BaAg2S2 (P-3m1) was studied in HSE06, where its magnetization M equals 0.00 μ_B/atom.
Mn4TlP3 (P4/mmm) was studied in r²SCAN, where its V/N equals 19.7 A^3/atom.
La2O2(O2) (C2/m) was studied in r²SCAN, where its V/N equals 15.5 A^3/atom.
Within r²SCAN, Li3Ni2Si2 (R-3m) (no spin) is found to have a V/N of 13.3 A^3/atom.
AuClF (Ibam) was studied in r2SCAN+rVV10, where its magnetization M equals 0.00 μ_B/atom.
MgFe2TiO6 (R3) was studied in r2SCAN+U, where its V/N equals 10.2 A^3/atom.
Within r²SCAN, Zr3Ti2Sb3As (P63/mcm) is found to have a density of 7.44 g cm⁻³, a cohesive energy E_c of 4.93 eV atom⁻¹ and a density of states at the Fermi level of 0.719 per eV per atom.
Within r²SCAN, tetragonal yttrium oxychloride is found to have a density of 4.59 g cm⁻³, an energy relative to competing phases of 19 meV per atom and a cohesive energy E_c of 6.16 eV atom⁻¹.
Within r²SCAN, YbSbO4 (I41/amd) is found to have a maximum local magnetic moment of 0.96 μB and a magnetization of 0.14 T.
Cu2O(PO4) (C2/m) was studied in r²SCAN, where its calculated min. direct gap equals 0.37 eV.
In experiments on FeS2 (Pnnm), the bulk modulus is 146.5 GPa (marcasite, 298 K, DAC XRD compression). Within PBE, marcasite iron disulfide (Pnnm) is found to have a B_0 of 150 GPa.
CuFeO(AsO4) (C2/c) was studied in r2SCANh, where its magnetization M equals 0.00 μ_B/atom.
Within r²SCAN, Pb3V2O8 (R-3m) is found to have a magnetization M of 0.00 μ_B/atom.
Within r²SCAN, double perovskite La2CuIrO6 (P21/c) is found to have a formation enthalpy of -2.30 eV atom⁻¹.
Within HSE06, RbAu2NbTe4 (P2) (no spin) is found to have a formation enthalpy of -0.44 eV atom⁻¹.
Ba3SnTeS7 (P63) was studied in r2SCANh, where its V/N equals 30.8 A^3/atom.